Simulation summary

Formula & Space group & Functional & Volume [Å³ per atom] \\
\hline
YThCo$_2$Sn$_2$ & P4/nmm, tetragonal & r²SCAN & 22.6 \\